Relaxed structures from a DFT study of these cases:
- tetrakis(dimethylamido)hafnium adsorbed on a full inhibitor layer of 1,2-ethanedithiol (bound by ethanedithiol → C2H5S2* + ½ H2; 3.4 per nm²) on bare W(110)
- the reaction Hf(NMe2)4 → Hf(NMe2)3* + NMe2* (Hf(NMe2)4 = tetrakis(dimethylamido)hafnium) at a full inhibitor layer of 1,2-ethanedithiol (bound by ethanedithiol → C2H5S2* + ½ H2; 3.4 per nm²) on bare W(110)
- the reaction Hf(NMe2)4 → C8H23HfN4* + H* (by C-H scission; Hf(NMe2)4 = tetrakis(dimethylamido)hafnium) at a full inhibitor layer of 1,2-ethanedithiol (bound by ethanedithiol → C2H5S2* + ½ H2; 3.4 per nm²) on bare W(110)
- the reaction [C2H4S2]H* + Hf(NMe2)4 → [C2H4S2]Hf(NMe2)3* + HNMe2 (Hf(NMe2)4 = tetrakis(dimethylamido)hafnium) at a full inhibitor layer of 1,2-ethanedithiol (bound by ethanedithiol → C2H5S2* + ½ H2; 3.4 per nm²) on bare W(110)
- tetrakis(dimethylamido)hafnium adsorbed on a full inhibitor layer of 1,2-ethanedithiol (bound by ethanedithiol → C2H5S2* + ½ H2; 3.4 per nm²), less one molecule per cell, on bare W(110)
- the reaction [C2H4S2]H* + Hf(NMe2)4 → [C2H4S2]Hf(NMe2)3* + HNMe2 (Hf(NMe2)4 = tetrakis(dimethylamido)hafnium) at a full inhibitor layer of 1,2-ethanedithiol (bound by ethanedithiol → C2H5S2* + ½ H2; 3.4 per nm²), less one molecule per cell, on bare W(110)
- the reaction Hf(NMe2)4 → C8H23HfN4* + H* (by C-H scission; Hf(NMe2)4 = tetrakis(dimethylamido)hafnium) at a full inhibitor layer of 1,2-ethanedithiol (bound by ethanedithiol → C2H5S2* + ½ H2; 3.4 per nm²), less one molecule per cell, on bare W(110)
- the reaction Hf(NMe2)4 → Hf(NMe2)3* + NMe2* (Hf(NMe2)4 = tetrakis(dimethylamido)hafnium) at a full inhibitor layer of 1,2-ethanedithiol (bound by ethanedithiol → C2H5S2* + ½ H2; 3.4 per nm²), less one molecule per cell, on bare W(110)

They can include metastable forms and reference structures, such as a clean host or a free molecule. Learned potentials proposed many of the starting structures, and made any amorphous part.

A slab (C18H49HfN4S10W84), relaxed in r2SCAN+rVV10 with the first 42 atoms held:
166
Lattice="12.9382 0 0 -5.9863 11.47 0 0 0 30" pbc="T T F"
W 3.862 0.273 6
W 11.586 0.819 6
W 6.373 1.365 6
W 1.159 1.912 6
W 8.883 2.458 6
W 3.669 3.004 6
W -1.545 3.55 6
W 6.179 4.096 6
W 0.965 4.643 6
W 8.69 5.189 6
W 3.476 5.735 6
W -1.738 6.281 6
W 5.986 6.827 6
W 0.772 7.374 6
W 8.497 7.92 6
W 3.283 8.466 6
W -1.931 9.012 6
W 5.793 9.558 6
W 0.579 10.104 6
W -4.635 10.651 6
W 3.09 11.197 6
W 0 0 8.235
W 7.724 0.546 8.235
W 2.51 1.092 8.235
W 10.235 1.639 8.235
W 5.021 2.185 8.235
W -0.193 2.731 8.235
W 7.531 3.277 8.235
W 2.317 3.823 8.235
W 10.042 4.37 8.235
W 4.828 4.916 8.235
W -0.386 5.462 8.235
W 7.338 6.008 8.235
W 2.124 6.554 8.235
W -3.09 7.101 8.235
W 4.635 7.647 8.235
W -0.579 8.193 8.235
W 7.145 8.739 8.235
W 1.931 9.285 8.235
W -3.283 9.832 8.235
W 4.441 10.378 8.235
W -0.772 10.924 8.235
W 3.668 3.024 10.44
W -4.652 10.643 10.445
W 3.87 0.275 10.451
W 11.577 0.832 10.47
W 6.381 1.366 10.471
W 1.17 1.907 10.455
W 8.876 2.46 10.469
W -1.533 3.546 10.47
W 6.171 4.111 10.473
W 0.955 4.638 10.462
W 8.685 5.184 10.503
W 3.488 5.734 10.473
W -1.741 6.278 10.459
W 5.989 6.827 10.494
W 0.763 7.366 10.478
W 8.493 7.912 10.485
W 3.279 8.463 10.482
W -1.944 9.006 10.461
W 5.791 9.543 10.497
W 0.589 10.094 10.466
W 3.099 11.188 10.47
W 0.073 0.044 12.631
W 2.543 1.087 12.562
W 5.049 2.161 12.626
W 2.108 6.532 12.615
W -0.604 8.133 12.646
W -3.251 9.834 12.619
W 7.643 0.543 12.664
W 10.273 1.626 12.655
W -0.159 2.705 12.703
W 7.545 3.281 12.686
W 2.365 3.799 12.662
W 10.06 4.352 12.661
W 4.836 4.94 12.7
W -0.384 5.424 12.692
W 7.305 6.007 12.723
W -3.09 7.107 12.691
W 4.593 7.681 12.741
W 7.116 8.767 12.69
W 1.919 9.308 12.655
W 4.388 10.389 12.678
W -0.791 10.911 12.664
S 1.002 7.693 14.454
S 6.227 1.365 14.586
S 7.258 10.25 14.648
S 10.047 0.302 14.737
S 8.852 3.637 14.661
S -0.123 4.072 14.705
S 8.495 7.045 14.706
H 2.32 9.886 14.729
S -1.915 10.064 14.677
S 3.52 3.927 14.778
H 3.315 0.892 15.143
S 4.525 7.691 15.213
H -4.506 10.302 15.336
H 9.171 2.5 15.363
C 1.953 9.042 15.365
H 6.825 2.222 15.506
H 12.143 1.225 15.578
H -1.182 3.886 15.564
H 2.208 5.847 15.6
H 4.308 6.425 15.643
C 3.892 0.135 15.695
C 11.464 0.451 15.948
C 2.393 4.834 15.957
H -2.805 5.84 16.028
H 1.216 9.496 16.035
C 5.241 0.661 16.068
C 8.344 4.633 16.149
H 7.258 4.746 16.09
C 9.05 5.953 16.125
C 6.195 10.613 16.145
C 1.088 4.101 16.156
C 3.105 8.466 16.152
H 5.527 9.767 16.295
H 1.245 3.048 16.409
H -0.118 11.361 16.53
H -1.329 8.044 16.63
H -2.642 11.313 16.595
H 5.163 1.53 16.725
H 3.565 9.272 16.729
H 11.001 0.782 16.883
H 0.501 4.582 16.944
H 2.913 4.873 16.922
H 2.764 7.699 16.852
H 8.614 4.021 17.016
H 8.826 6.533 17.023
H 6.909 10.653 16.973
H -3.527 9.123 17.295
H 2.485 11.433 17.5
H 3.128 2.273 17.713
C -1.042 8.126 17.687
H 0.046 8.231 17.73
H 7.312 1.201 17.981
H -1.312 7.179 18.183
H 2.274 0.852 18.335
C -3.124 9.141 18.321
N -1.681 9.254 18.332
C 7.917 0.374 18.361
C 2.949 1.665 18.615
H 5.328 2.9 18.794
H -3.467 8.224 18.826
H 2.517 9.273 18.838
H -3.587 9.986 18.849
N 1.105 10.845 19.001
H 8.66 0.796 19.057
N 4.177 1.15 19.166
H 2.417 2.303 19.338
Hf -0.905 10.804 19.379
C 5.045 2.221 19.617
C 1.905 9.79 19.591
H 5.98 1.821 20.035
H 1.267 9.036 20.067
H 4.573 2.831 20.401
H 2.588 10.173 20.364
H -1.133 8.157 20.921
N -1.131 10.215 21.324
C -1.169 8.842 21.772
H 4.783 0.702 22.09
H -2.09 8.624 22.336
H -0.324 8.602 22.437
C -1.228 11.136 22.436
H -2.166 11 22.997
H -0.401 11.002 23.151

A slab (C18H49HfN4S10W84), relaxed in r2SCAN+rVV10 with the first 42 atoms held:
166
Lattice="12.9382 0 0 -5.9863 11.47 0 0 0 30" pbc="T T F"
W 3.862 0.273 6
W 11.586 0.819 6
W 6.373 1.365 6
W 1.159 1.912 6
W 8.883 2.458 6
W 3.669 3.004 6
W -1.545 3.55 6
W 6.179 4.096 6
W 0.965 4.643 6
W 8.69 5.189 6
W 3.476 5.735 6
W -1.738 6.281 6
W 5.986 6.827 6
W 0.772 7.374 6
W 8.497 7.92 6
W 3.283 8.466 6
W -1.931 9.012 6
W 5.793 9.558 6
W 0.579 10.104 6
W -4.635 10.651 6
W 3.09 11.197 6
W 0 0 8.235
W 7.724 0.546 8.235
W 2.51 1.092 8.235
W 10.235 1.639 8.235
W 5.021 2.185 8.235
W -0.193 2.731 8.235
W 7.531 3.277 8.235
W 2.317 3.823 8.235
W 10.042 4.37 8.235
W 4.828 4.916 8.235
W -0.386 5.462 8.235
W 7.338 6.008 8.235
W 2.124 6.554 8.235
W -3.09 7.101 8.235
W 4.635 7.647 8.235
W -0.579 8.193 8.235
W 7.145 8.739 8.235
W 1.931 9.285 8.235
W -3.283 9.832 8.235
W 4.441 10.378 8.235
W -0.772 10.924 8.235
W 3.668 3.024 10.44
W -4.652 10.643 10.446
W 3.869 0.275 10.45
W 11.578 0.832 10.47
W 6.381 1.366 10.471
W 1.17 1.907 10.455
W 8.876 2.459 10.469
W -1.533 3.546 10.47
W 6.17 4.111 10.474
W 0.955 4.638 10.462
W 8.685 5.184 10.503
W 3.489 5.734 10.473
W -1.741 6.277 10.459
W 5.99 6.827 10.493
W 0.763 7.366 10.479
W 8.494 7.912 10.485
W 3.28 8.462 10.481
W -1.944 9.006 10.462
W 5.792 9.543 10.497
W 0.588 10.094 10.465
W 3.099 11.188 10.47
W 0.072 0.044 12.632
W 2.542 1.087 12.562
W 5.048 2.159 12.625
W 2.111 6.531 12.615
W -0.604 8.133 12.646
W -3.249 9.834 12.621
W 7.643 0.543 12.664
W 10.272 1.626 12.656
W -0.159 2.706 12.703
W 7.545 3.28 12.684
W 2.365 3.8 12.662
W 10.06 4.352 12.66
W 4.837 4.94 12.699
W -0.384 5.424 12.692
W 7.305 6.007 12.723
W -3.09 7.108 12.692
W 4.594 7.681 12.742
W 7.115 8.767 12.689
W 1.92 9.309 12.655
W 4.387 10.389 12.679
W -0.792 10.912 12.665
S 1.003 7.691 14.452
S 6.233 1.367 14.584
S 7.256 10.249 14.648
S 10.046 0.302 14.737
S 8.854 3.637 14.659
S -0.126 4.072 14.707
S 8.496 7.046 14.707
H 2.317 9.883 14.736
S -1.908 10.064 14.679
S 3.516 3.922 14.779
H 3.321 0.889 15.162
S 4.527 7.687 15.213
H -4.508 10.301 15.337
H 9.177 2.502 15.362
C 1.954 9.037 15.369
H 6.828 2.227 15.502
H 12.142 1.223 15.583
H -1.187 3.885 15.563
H 2.206 5.843 15.606
H 4.307 6.418 15.635
C 3.905 0.13 15.704
C 11.462 0.448 15.95
C 2.39 4.829 15.959
H -2.796 5.841 16.022
H 1.216 9.486 16.042
C 5.256 0.658 16.068
C 8.351 4.634 16.149
H 7.265 4.748 16.096
C 9.058 5.953 16.123
C 6.192 10.609 16.145
C 1.083 4.098 16.158
C 3.107 8.46 16.153
H 5.523 9.763 16.292
H 1.238 3.045 16.412
H -0.098 11.359 16.524
H -1.293 8.049 16.638
H -2.618 11.304 16.609
H 5.181 1.525 16.728
H 3.567 9.264 16.732
H 10.998 0.775 16.887
H 0.497 4.582 16.944
H 2.91 4.864 16.925
H 2.767 7.691 16.851
H 8.624 4.022 17.015
H 8.839 6.533 17.023
H 6.904 10.645 16.974
H -3.502 9.119 17.301
H 2.49 11.45 17.469
H 3.145 2.287 17.698
C -1.013 8.135 17.698
H 0.074 8.238 17.749
H 7.316 1.215 17.955
H -1.288 7.19 18.196
C 7.929 0.392 18.333
H 2.298 0.871 18.342
C -3.097 9.147 18.327
N -1.655 9.266 18.335
C 2.975 1.687 18.609
H 5.343 2.934 18.752
H -3.436 8.234 18.841
H 2.544 9.292 18.823
H -3.562 9.996 18.847
H 8.678 0.822 19.019
N 1.129 10.863 18.988
N 4.21 1.179 19.152
H 2.45 2.331 19.331
Hf -0.881 10.826 19.369
C 5.075 2.262 19.585
C 1.945 9.82 19.58
H 6.015 1.876 20.001
H 1.322 9.074 20.084
H 2.645 10.222 20.329
H 4.603 2.877 20.366
H -1.089 8.192 20.923
N -1.11 10.253 21.316
C -1.129 8.88 21.771
H 4.775 0.741 22.073
H -2.045 8.654 22.339
H -0.278 8.653 22.432
C -1.221 11.176 22.424
H -2.157 11.029 22.985
H -0.394 11.058 23.141

A slab (C18H49HfN4S10W84), relaxed in r2SCAN+rVV10 with the first 42 atoms held:
166
Lattice="12.9382 0 0 -5.9863 11.47 0 0 0 30" pbc="T T F"
W 3.862 0.273 6
W 11.586 0.819 6
W 6.373 1.365 6
W 1.159 1.912 6
W 8.883 2.458 6
W 3.669 3.004 6
W -1.545 3.55 6
W 6.179 4.096 6
W 0.965 4.643 6
W 8.69 5.189 6
W 3.476 5.735 6
W -1.738 6.281 6
W 5.986 6.827 6
W 0.772 7.374 6
W 8.497 7.92 6
W 3.283 8.466 6
W -1.931 9.012 6
W 5.793 9.558 6
W 0.579 10.104 6
W -4.635 10.651 6
W 3.09 11.197 6
W 0 0 8.235
W 7.724 0.546 8.235
W 2.51 1.092 8.235
W 10.235 1.639 8.235
W 5.021 2.185 8.235
W -0.193 2.731 8.235
W 7.531 3.277 8.235
W 2.317 3.823 8.235
W 10.042 4.37 8.235
W 4.828 4.916 8.235
W -0.386 5.462 8.235
W 7.338 6.008 8.235
W 2.124 6.554 8.235
W -3.09 7.101 8.235
W 4.635 7.647 8.235
W -0.579 8.193 8.235
W 7.145 8.739 8.235
W 1.931 9.285 8.235
W -3.283 9.832 8.235
W 4.441 10.378 8.235
W -0.772 10.924 8.235
W 1.159 1.912 10.435
W 3.651 3.015 10.434
W 0.946 4.648 10.443
W 3.11 11.189 10.441
W 3.874 0.272 10.492
W 11.585 0.833 10.466
W 6.38 1.368 10.483
W 8.874 2.466 10.485
W -1.544 3.553 10.462
W 6.173 4.094 10.474
W 8.679 5.176 10.5
W 3.477 5.737 10.456
W -1.735 6.287 10.457
W 5.992 6.84 10.507
W 0.762 7.377 10.484
W 8.493 7.9 10.478
W 3.287 8.463 10.469
W -1.915 9.018 10.483
W 5.801 9.552 10.48
W 0.588 10.099 10.479
W -4.638 10.645 10.483
W 0.065 0.042 12.628
W 7.748 0.502 12.601
W 5.019 2.233 12.572
W 2.342 3.8 12.604
W 2.105 6.55 12.607
W 1.919 9.316 12.636
W -3.256 9.804 12.607
W 2.538 1.095 12.674
W 10.288 1.621 12.664
W -0.171 2.7 12.677
W 10.035 4.305 12.654
W 4.774 4.937 12.706
W -0.399 5.399 12.667
W 7.259 5.956 12.657
W -3.091 7.101 12.675
W 4.595 7.688 12.726
W -0.608 8.217 12.746
W 4.401 10.373 12.655
W 7.553 3.235 12.808
W 7.148 8.746 12.799
W -0.747 10.951 12.792
H -1.443 6.826 13.735
H 6.4 4.705 13.784
S 6.385 1.401 14.386
S 8.219 7.196 14.467
S 1.115 7.706 14.488
S -2.557 11.178 14.451
S 9.985 0.264 14.712
S 3.509 3.846 14.714
S -0.117 4.064 14.672
S 7.172 10.313 14.669
S 8.957 3.844 14.835
H 2.449 9.814 14.898
S 4.637 7.627 15.195
H 9.33 2.608 15.278
H -2.35 8.528 15.273
H -4.586 10.357 15.355
H -1.182 3.893 15.525
H 2.308 5.801 15.54
C 2.087 8.959 15.489
H 12.03 1.253 15.61
H 4.492 6.35 15.615
C 2.429 4.783 15.907
C 11.359 0.463 15.961
H -1.791 6.096 16.003
C -1.603 8.733 16.032
H -1.081 9.683 15.991
C 1.085 4.126 16.114
H 6.404 4.72 16.119
C 3.233 8.301 16.217
H 1.369 9.363 16.21
C 6.105 10.635 16.158
H 5.442 9.784 16.287
H 1.192 3.087 16.43
H 1.771 0.736 16.67
H 2.898 7.462 16.829
H 6.664 0.064 16.915
H 10.863 0.781 16.883
H 3.895 1.892 16.922
H 0.515 4.674 16.87
H 2.961 4.792 16.868
C -2.043 6.597 16.943
H 3.689 9.035 16.884
H -3.131 6.72 16.959
N -1.358 7.891 17.011
H 6.809 10.67 16.994
C 6.086 4.586 17.147
H 5.802 3.579 17.434
C 2.129 1.02 17.655
H 6.348 6.597 17.702
H -0.866 11.149 17.688
C 3.29 1.647 17.791
H -1.737 5.968 17.782
C 0.204 11.312 17.881
C 6.06 5.597 18.008
H 1.32 6.751 18.043
H 2.767 10.689 17.982
H 6.261 0.743 18.507
H 1.499 0.777 18.505
N 0.807 10.16 18.54
H 3.668 1.944 18.765
Hf -0.521 8.68 18.828
C 2.193 10.392 18.872
H 5.756 5.464 19.042
H 1.056 5.343 19.07
C 1.301 6.414 19.089
H 2.644 9.492 19.294
H 2.321 6.516 19.487
H -3.019 7.595 19.566
H -4.062 9.019 19.645
H 2.296 11.205 19.605
N 0.328 7.173 19.854
N -2.002 9.397 19.983
C -3.174 8.547 20.09
H -3.03 11.216 20.288
H -1.277 11.279 20.537
C -2.164 10.657 20.67
H -3.407 8.307 21.136
H -0.145 5.631 21.215
C 0.174 6.683 21.204
H -0.573 7.274 21.735
H -2.316 10.507 21.748
H 1.118 6.743 21.764

A slab (C18H49HfN4S10W84), relaxed in r2SCAN+rVV10 with the first 42 atoms held:
166
Lattice="12.9382 0 0 -5.9863 11.47 0 0 0 30" pbc="T T F"
W 3.862 0.273 6
W 11.586 0.819 6
W 6.373 1.365 6
W 1.159 1.912 6
W 8.883 2.458 6
W 3.669 3.004 6
W -1.545 3.55 6
W 6.179 4.096 6
W 0.965 4.643 6
W 8.69 5.189 6
W 3.476 5.735 6
W -1.738 6.281 6
W 5.986 6.827 6
W 0.772 7.374 6
W 8.497 7.92 6
W 3.283 8.466 6
W -1.931 9.012 6
W 5.793 9.558 6
W 0.579 10.104 6
W -4.635 10.651 6
W 3.09 11.197 6
W 0 0 8.235
W 7.724 0.546 8.235
W 2.51 1.092 8.235
W 10.235 1.639 8.235
W 5.021 2.185 8.235
W -0.193 2.731 8.235
W 7.531 3.277 8.235
W 2.317 3.823 8.235
W 10.042 4.37 8.235
W 4.828 4.916 8.235
W -0.386 5.462 8.235
W 7.338 6.008 8.235
W 2.124 6.554 8.235
W -3.09 7.101 8.235
W 4.635 7.647 8.235
W -0.579 8.193 8.235
W 7.145 8.739 8.235
W 1.931 9.285 8.235
W -3.283 9.832 8.235
W 4.441 10.378 8.235
W -0.772 10.924 8.235
W 1.155 1.907 10.443
W 3.642 2.995 10.44
W -4.639 10.68 10.448
W 3.106 11.179 10.449
W 3.861 0.277 10.477
W 11.581 0.83 10.466
W 6.375 1.376 10.469
W 8.864 2.46 10.483
W -1.544 3.551 10.46
W 6.173 4.104 10.481
W 0.969 4.66 10.482
W 8.683 5.186 10.51
W 3.48 5.742 10.481
W -1.734 6.283 10.466
W 5.991 6.822 10.475
W 0.783 7.37 10.459
W 8.51 7.91 10.48
W 3.276 8.445 10.475
W -1.93 9.011 10.479
W 5.796 9.543 10.471
W 0.573 10.109 10.479
W 0.11 0.051 12.649
W 10.283 1.618 12.642
W 4.995 2.193 12.585
W 2.301 3.78 12.59
W 10.049 4.352 12.643
W 4.852 4.92 12.622
W -0.591 8.145 12.63
W 7.106 8.74 12.626
W -3.289 9.886 12.585
W 4.433 10.362 12.64
W 7.754 0.47 12.651
W -0.212 2.709 12.665
W -0.408 5.483 12.686
W 7.333 5.996 12.711
W -3.124 7.125 12.746
W 4.659 7.671 12.718
W 1.92 9.296 12.697
W -0.784 10.932 12.679
W 7.512 3.222 12.784
W 2.106 6.581 12.789
W 2.55 1.128 12.86
H 1.841 10.632 13.961
S 6.39 1.452 14.38
S -1.761 9.342 14.381
S 2.885 5.048 14.53
S -0.41 4.02 14.646
S 7.104 10.115 14.606
S 10.098 0.3 14.7
S 8.923 3.641 14.678
S 1.467 8.036 14.715
S 8.449 7.003 14.752
N 3.003 1.288 14.999
H 4.022 3.135 15.241
S 5.075 7.528 15.154
H 9.234 2.488 15.349
H -1.509 3.866 15.449
H 5.348 6.23 15.433
H -4.764 9.745 15.371
H 12.241 1.154 15.516
H -3.591 10.802 15.47
H 3.075 9.595 15.684
C 3.691 2.247 15.775
C 2.813 0.232 15.895
C 11.496 0.457 15.912
H 1.209 2.801 15.881
C 0.79 3.796 16.048
H -2.723 5.88 15.983
C 2.66 8.646 16.03
C 1.824 4.876 16.104
C 9.134 5.952 16.135
C 6.091 10.562 16.138
H 4.636 1.81 16.221
C 8.481 4.608 16.204
H 7.39 4.68 16.228
H 1.36 5.857 16.234
H 5.329 9.806 16.318
H -2.184 11.342 16.327
C 3.738 7.677 16.426
H 1.736 11.448 16.5
H 3.05 2.62 16.632
H 3.347 6.682 16.62
H 2.1 0.528 16.746
H 11.044 0.859 16.825
H 2.535 4.697 16.917
H 2.008 8.843 16.888
H 6.828 10.537 16.947
H 0.172 3.796 16.952
H 8.833 3.998 17.042
H 8.936 6.53 17.042
H 7.015 2.202 17.189
H 5.059 3.888 17.218
H 4.246 8.023 17.335
C 8.008 0.378 17.466
H -1.282 9.025 17.717
C 7.624 1.589 17.845
H -2.912 9.687 17.76
H 2.643 11.219 18.096
Hf 3.641 1.038 18.206
C 5.112 3.904 18.309
C -2.005 9.546 18.359
H 6.165 4.058 18.585
H 4.554 4.784 18.662
H 7.904 2.016 18.804
N -1.476 10.813 18.845
N 4.59 2.685 18.885
H 0.189 2.245 18.971
H 1.714 3.149 19.026
H -2.271 8.884 19.195
H 0.471 10.079 19.178
N 1.925 1.071 19.29
H -5.746 11.268 19.419
C 1.175 2.301 19.458
C -0.33 10.616 19.704
H -4.184 10.498 19.758
C -4.757 11.418 19.879
H 6.068 0.104 20.026
C 4.699 2.692 20.335
H 1.003 2.52 20.522
H -0.6 10.03 20.594
H 5.748 2.743 20.657
H 4.265 1.782 20.767
H 4.167 3.548 20.775
H 1.064 0.102 20.956

A slab (C18H49HfN4S10W84), relaxed in r2SCAN+rVV10 with the first 42 atoms held:
166
Lattice="12.9382 0 0 -5.9863 11.47 0 0 0 30" pbc="T T F"
W 3.862 0.273 6
W 11.586 0.819 6
W 6.373 1.365 6
W 1.159 1.912 6
W 8.883 2.458 6
W 3.669 3.004 6
W -1.545 3.55 6
W 6.179 4.096 6
W 0.965 4.643 6
W 8.69 5.189 6
W 3.476 5.735 6
W -1.738 6.281 6
W 5.986 6.827 6
W 0.772 7.374 6
W 8.497 7.92 6
W 3.283 8.466 6
W -1.931 9.012 6
W 5.793 9.558 6
W 0.579 10.104 6
W -4.635 10.651 6
W 3.09 11.197 6
W 0 0 8.235
W 7.724 0.546 8.235
W 2.51 1.092 8.235
W 10.235 1.639 8.235
W 5.021 2.185 8.235
W -0.193 2.731 8.235
W 7.531 3.277 8.235
W 2.317 3.823 8.235
W 10.042 4.37 8.235
W 4.828 4.916 8.235
W -0.386 5.462 8.235
W 7.338 6.008 8.235
W 2.124 6.554 8.235
W -3.09 7.101 8.235
W 4.635 7.647 8.235
W -0.579 8.193 8.235
W 7.145 8.739 8.235
W 1.931 9.285 8.235
W -3.283 9.832 8.235
W 4.441 10.378 8.235
W -0.772 10.924 8.235
W 3.664 3.018 10.444
W 3.86 0.269 10.469
W 11.585 0.821 10.48
W 6.378 1.368 10.479
W 1.174 1.908 10.458
W 8.878 2.463 10.473
W -1.529 3.543 10.46
W 6.169 4.094 10.468
W 0.955 4.638 10.463
W 8.686 5.187 10.484
W 3.488 5.731 10.471
W -1.741 6.282 10.453
W 5.989 6.827 10.483
W 0.768 7.37 10.48
W 8.497 7.929 10.487
W 3.282 8.466 10.489
W -1.943 9.012 10.473
W 5.778 9.541 10.472
W 0.59 10.099 10.471
W -4.659 10.642 10.459
W 3.099 11.195 10.472
W 2.513 1.067 12.585
W 5.046 2.161 12.638
W 10.051 4.361 12.644
W 7.297 5.998 12.624
W 2.111 6.528 12.616
W -0.602 8.138 12.648
W -5.946 11.452 12.59
W 7.646 0.561 12.673
W 10.265 1.634 12.661
W -0.165 2.708 12.687
W 7.541 3.307 12.703
W 2.364 3.796 12.663
W 4.818 4.942 12.684
W -0.378 5.425 12.686
W -3.053 7.105 12.669
W 4.595 7.683 12.729
W 7.171 8.761 12.668
W 1.94 9.333 12.656
W -3.259 9.856 12.713
W 4.436 10.397 12.698
W -0.79 10.919 12.666
S 1.027 7.714 14.443
S 8.245 7.414 14.473
S 6.282 1.413 14.599
S 8.878 3.898 14.675
S -0.125 4.078 14.691
H 2.3 9.963 14.652
S -1.824 10.055 14.709
S 10.178 0.323 14.769
S 3.525 3.937 14.776
H -0.531 1.161 15.241
S 4.531 7.77 15.208
H 3.396 0.844 15.263
C 1.961 9.107 15.302
H 6.609 10.14 15.435
H 6.847 2.32 15.49
H 9.255 2.867 15.504
H -1.183 3.883 15.549
H 6.688 5.788 15.491
H 2.212 5.86 15.606
H 4.252 6.524 15.659
C 4.023 0.1 15.771
C 11.689 0.578 15.83
C 7.648 6.198 15.82
C 2.391 4.842 15.953
H 1.209 9.561 15.952
C 5.365 0.663 16.11
C 1.083 4.108 16.14
C 8.659 5.123 16.088
C 3.133 8.605 16.107
H 9.658 5.535 16.256
C 6.322 10.754 16.296
H 1.232 3.052 16.385
H 3.601 9.458 16.603
H 0.052 11.399 16.558
H 11.352 1.182 16.68
H 7.497 6.815 16.71
H -2.493 11.234 16.665
H 5.271 1.533 16.766
H 8.36 4.513 16.945
H 0.494 4.588 16.927
H 2.905 4.87 16.922
H 2.814 7.893 16.872
H 5.644 10.18 16.928
S -5.081 11.105 17.228
H 2.627 1.804 17.616
H -0.365 2.616 18.335
H 3.704 11.117 18.377
H 4.794 8.842 18.532
C 2.849 2.061 18.65
H 3.869 2.457 18.717
H 2.153 2.834 18.979
H 3.267 0.141 19.133
C -0.583 2.895 19.371
H 11.286 3.156 19.428
C 4.147 11.303 19.371
N 2.671 0.876 19.505
H 10.273 0.911 19.475
C 5.207 9.174 19.498
N 5.402 10.608 19.55
H -0.018 3.816 19.591
H 6.154 8.65 19.646
H -3.304 9.484 19.606
Hf -5.655 11.438 19.604
H 3.398 10.984 20.116
N -0.241 1.816 20.27
H 4.504 8.837 20.277
H -3.97 8.181 20.583
C -3.705 9.249 20.597
C 3.112 1.174 20.877
H 4.138 1.56 20.898
N -4.849 10.077 20.903
H 2.445 1.93 21.293
H -2.891 9.364 21.333
H 3.041 0.277 21.489
C -0.574 2.129 21.64
H 11.288 2.326 21.766
H -0.038 3.021 22.001
H 7.223 8.633 22.181
C 7.48 9.704 22.159
H -0.31 1.299 22.302
H 6.555 10.264 22.32
H -4.793 9.893 23.017
